First-principles data

r2SCAN predicts that hexagonal AlCo4Y (P-6m2, No. 187) has an electric field gradient Vzz at Y of 5.27 ×10²¹ V/m², a ηQ(Y) of 0.00, an electric field gradient Vzz at Al of -2.74 ×10²¹ V/m², a ηQ(Al) of 0.00, an absolute value of eQV_zz/h at the aluminum nucleus of 9.72 MHz and a highest-frequency Al NQR line of 2.92 MHz. r²SCAN+rVV10 gives tetragonal Br3Ca2EuSb (P4/mmm, No. 123) an electric field gradient Vzz at Ca of -4.70 ×10²¹ V/m², a ηQ(Ca) of 0.11, an absolute value of eQV_zz/h at the calcium nucleus of 4.63 MHz, a highest-frequency Ca NQR line of 0.992 MHz, an electric field gradient Vzz at Eu of -16.6 ×10²¹ V/m² and a ηQ(Eu) of 0.00.